| Crystal | Space group | System | Functional | Remark | Result |
|---|---|---|---|---|---|
| C | Fd-3m | interstitial C, net spin 1 μB at charge +1 and 0 μB at charge 0 | DD-r2SCAN | a lower electronic state was found; the spin is unsure; may be a broken-symmetry spin state; such values missed their lab check | E_rel (q = +1, from the q = 0 geometry) 0.23 eV; S (q = +1, from the q = 0 geometry) 2.8; effective vibrational quantum ħΩ at charge +1 along the generalized coordinate Q between charge states +1 and 0 83 meV; E_rel (q = 0, from the q = +1 geometry) 0.18 eV; S (q = 0, from the q = +1 geometry) 2.4; effective vibrational quantum ħΩ at charge 0 along the generalized coordinate Q between charge states +1 and 0 75 meV |
| GaAs (gallium arsenide) | F-43m | Sn_Ga at the Ga core of the 30° Shockley partial dislocation, Burgers vector 1/6⟨112⟩, line along ⟨110⟩, glide plane (111), core structure: glide set, with its core atoms paired along the line, one defect per 16.0 Å of line | HSE06 on r2SCAN geometries | the same calculation in r2SCAN missed its lab check in Si; includes the potential of a charged line, which depends on the cell | segregation energy to the dislocation with EF at VBM + 0.42 eV, sign chosen so that positive means attraction 0.64 eV; segregation energy to the dislocation with EF at VBM + 1.27 eV, sign chosen so that positive means attraction 0.64 eV |
| baddeleyite-type hafnium oxide | - | hafnium-site lutetium neighboring hafnium-site lutetium (Lu_Hf–Lu_Hf), total spin moment of 1 μB in the -1 charge state and 0 μB in the -2 charge state, with a metastable structure in the -1 charge state | DD-r2SCAN | one charge is never the lowest (negative U); the pair isn't bound at some charges; such values missed their lab check | effective vibrational quantum ħΩ at charge -1 along the generalized coordinate Q between charge states -1 and -2 25 meV; E_rel (q = -2, from the q = -1 geometry) 1.38 eV; S (q = -2, from the q = -1 geometry) 43; effective vibrational quantum ħΩ at charge -2 along the generalized coordinate Q between charge states -1 and -2 28 meV; PL band width W(0 K) for electron capture by the -1 state 0.54 eV |
| Au (gold) | Fm-3m | vacancy-assisted bismuth migration, on the Au sublattice, in a pair with one Au vacancy | optB86b-vdW on r2SCAN geometries | not checked against measurements | Em (3D) 0.54 eV; highest transition-state energy among the impurity hops, referenced to the ground-state impurity–vacancy complex 0.41 eV; solute–vacancy binding energy (positive = attractive) 0.22 eV |
| reaction AlCl₂F* → AlCl₂* + F* on Al/Ir-terminated IrAl(110) precovered with 11.7 F per nm² | - | periodic surface cell of 1.02 square nanometres | harmonic transition-state theory on rev-vdW-DF2 | this method missed its lab check on clean surfaces' barriers; the layer has a lower arrangement that the search missed; the surface itself rearranges; the layer rearranges into a higher form than its reference, and a lower one may exist; may include a further rebuilding of the surface; any barrier to entering the layer is left out; only an estimate, as no saddle converged; may be too fast, as any rise to the separated fragments isn't counted | log10 of the reactive sticking coefficient at 300 °C, neglecting site blocking by the layer -4.2 |
| the aqueous oxidation of the Si-H bond of SiH(GeH3)(OH)-H (a cluster model of SiGe) by H2O2 | - | 3 further explicit waters, etchant at 1 mol/L, multistep oxidation | r2SCAN-D4/SMD//B3LYP-D4 | this method missed its lab check; in ωB97M-V/SMD it lies below a neighboring minimum, so is no barrier from that side | G(TS1) − ΣG(isolated reactants) at 25 °C (Si–O bond formation and 2 H transfers) 57.3 kJ/mol |
| Sc_Hf point defect close to the interface of amorphous HfO₂ on amorphous SiO₂ | - | 0.0 Å from interface 2 in a-HfO₂, coordinated by 7 O | DFT-HSE06 | one site in one model; a metastable level; the glass itself may hold the carrier; this method missed its lab check; includes rebonding | vertical transition level relative to the a-HfO₂ valence band maximum, q = 0 → -1 2.33 eV; relaxation energy after the vertical transition from charge 0 to -1 1.76 eV; mass-weighted atomic displacement on charge capture or emission, ΔQ (0/-1) 5.1 amu^½ Å |
| reaction Co(EtCp)2* → Co(cyclo[C(CHCH3)CHCHCHCH])(EtCp)* + H* on Si-terminated CoSi2(111) precovered with 6.1 Co per nm² | - | periodic surface cell of 1.49 square nanometres | optB88-vdW//rev-vdW-DF2 | the same calculation in rev-vdW-DF2 missed its lab check on clean surfaces' barriers | Ea from the adsorbed reactant 0.49 eV; transition-state energy relative to the gas-phase reactant -1.60 eV |
| Ni₂Al₃ intermetallic | P-3m1 | argon interstitial (Arᵢ), most stable site, Ar next to 4 Al and 1 Ni, host Al/Ni displaced off the lattice sites, Ar taken from Ar gas | PBEsol on rescaled r2SCAN geometries | not checked against measurements | solution energy without ZPE correction 6.21 eV; energy of dissolution (r2SCAN ZPVE included) 6.25 eV |
| Mg on Ga's site with added H near the interface of Al2O3 on GaN(0001) | - | Al₂O₃/GaN interface 1, gallium-polar (0001) orientation of the GaN, 3.5 Å into the GaN | DFT-r2SCAN | one site in one model; its depth differs with its charge; not checked against measurements | Eb vs. free H atom (EF = EV of GaN, positive when bound) 3.87 eV; Eb vs. free H atom (EF = Ev + Eg/2 in GaN, > 0 if bound) 2.69 eV; E_bind(H) (isolated-atom reference, exothermic positive, EF = E_CBM of GaN) 1.50 eV |
| the reaction SiH2(CH3)2* → SiH(CH3)2* + H* on Co(0001) | - | - | harmonic transition-state theory on RPBE//rev-vdW-DF2 | it probably has a faster way to split; no saddle was found on the path; further bonds break past the saddle | log10 of the reverse rate constant in s⁻¹ at 300 °C, per site at unit coverages 4.2; reactive sticking coefficient at 300 °C (log10) -3.9 |
| bilayer-stepped 4H-SiC(0001), otherwise H-saturated | - | reaction H(g) + CH3* → CH4(g) (abstraction by a radical) at a surface C atom at a step's edge, with an H-terminated C neighbour, 2.62 nm² supercell | rev-vdW-DF2//r2SCAN+rVV10 | r2SCAN+rVV10 missed its lab check on barriers | activation energy from the adsorbed state 0.85 eV; ETS relative to separated reactants 0.75 eV; reverse activation energy from the adsorbed products 2.32 eV; overall reaction barrier, maximum energy rise from any state to a subsequent state, including product desorption 0.85 eV |